Q: What does SOGGA11 give for Cu4HfIr (F-43m, #216)?
A: The V/N is 14.0 Å³ per atom.

Q: What does PBEsol give for TiP-type zirconium monoarsenide (at 5 GPa)?
A: The mean density of states in a window of roughly ±0.2 eV centred on EF is 0.282 states/eV per atom.

Q: What does r2SCAN-L give for KBrF2 (R-3m)?
A: The V/N is 23.7 Å³ per atom.

Task: estimate the PBEsol result for SbTeZn2 (P-6m2, #187).
Answer: bulk modulus K 63 GPa